DFT results

Within PET-OMat-S (machine-learned potential), C11b Ti2Pd (-1.5% biaxial strain parallel to (100)) (remark: without LO-TO splitting) is found to have a top zone-centre optical mode of 317 1/cm. Within DFT (PBEsol), Ge9C in R3m (under uniaxial strain of +0.8% in the [0001] direction) (remark: without LO-TO splitting) is found to have a top zone-centre optical mode of 613 1/cm. FePb in P6/mmm was studied in DFT (PBEsol) (remark: without LO-TO splitting), where its top zone-centre optical mode equals 233 1/cm. Within DFT (PBEsol), MgAg2GeS4 in I-4 (remark: without LO-TO splitting) is found to have a top zone-centre optical mode of 368 1/cm. Within r2SCAN+D4, SrThCl6 in R-3 (under +2.25% shear between [11-20] and [0001]) (remark: without LO-TO splitting) is found to have a top zone-centre optical mode of 304 1/cm. Within r2SCAN meta-GGA, Heusler NbCo2Al in Fm-3m (+1.6% (001) biaxial strain, out-of-plane dimension fixed) (remark: without LO-TO splitting) is found to have a top zone-centre optical mode of 314 1/cm. Within MACE-MPA-0 (machine-learned potential), LaPd2Sn2 in C2/m (remark: without LO-TO splitting) is found to have a top zone-centre optical mode of 180 1/cm. BaTiMnP2O in Pmmm was studied in r2SCAN meta-GGA (remark: without LO-TO splitting), where its top zone-centre optical mode equals 500 1/cm.